Crystal & Method & Remark & log10[k∞(200 °C)/s⁻¹] & log10[k∞(300 °C)/s⁻¹] & log10[k∞(400 °C)/s⁻¹] \\
\hline
gas-phase reaction SiCl3(NEtMe) → SiCl3(NHMe) + C2H4 & transition-state theory on CCSD(T)//PBE0-D3(BJ) & not checked against measurements & -20.6 & -14.6 & -10.4 \\
gas-phase reaction Mg(OiPr)2 → MgH(OiPr) + Me2CO & transition-state theory on r2SCAN-D4//PBE0-D3(BJ) & not checked against measurements; the saddle lies below the separated products & 1.6 & 3.9 & 5.4 \\
gas-phase reaction V(NHMe)4 → VH(NHMe)3 + HN=CH2 & transition-state theory on ωB97M-V//PBE0-D3(BJ) & not checked against measurements; the saddle lies below the separated products & -6.9 & -3.3 & -0.8 \\
gas-phase reaction GeCl3(OiPr) → GeCl3(OH) + propene & transition-state theory on ωB97M-V//PBE0-D3(BJ) & not checked against measurements & -11.2 & -6.8 & -3.7 \\
the gas-phase reaction InH2(OH) → InH + H2O & transition-state theory on CCSD(T)//PBE0-D3(BJ) & not checked against measurements & -7.1 & -3.5 & -0.9 \\
gas-phase reaction Lu(OEt)3 → LuH(OEt)2 + MeCHO & transition-state theory on r2SCAN-D4//PBE0-D3(BJ) & not checked against measurements; the saddle lies below the separated products & -7.3 & -2.7 & 0.5 \\
the gas-phase reaction GaH2(iPr) → GaH + C3H8 & transition-state theory on ωB97M(2)//PBE0-D3(BJ) & not checked against measurements & -12.7 & -8.2 & -5.0 \\
gas-phase reaction TiCp(OMe)3 → TiCpH(OMe)2 + HCHO & transition-state theory on PBE0-D3(BJ) & not checked against measurements & -12.3 & -7.9 & -4.8 \\
the gas-phase reaction Ti(C5Me5)(OiPr)3 → Ti(C5Me5)H(OiPr)2 + Me2CO & transition-state theory on ωB97M(2)//PBE0-D3(BJ) & not checked against measurements & -11.1 & -6.8 & -3.8 \\
gas-phase reaction ZnMe(NEt2) → ZnHMe + EtN=CHMe & transition-state theory on ωB97M(2)//PBE0-D3(BJ) & not checked against measurements & -5.9 & -2.5 & 0.0 \\
the gas-phase reaction BMe2(OEt) → BHMe2 + MeCHO & transition-state theory on r2SCAN-D4//PBE0-D3(BJ) & not checked against measurements & -10.3 & -6.1 & -3.2 \\
gas-phase reaction Hf(OEt)4 → Hf(OH)(OEt)3 + C2H4 & transition-state theory on CCSD(T)//PBE0-D3(BJ) & not checked against measurements & -17.9 & -12.4 & -8.5 \\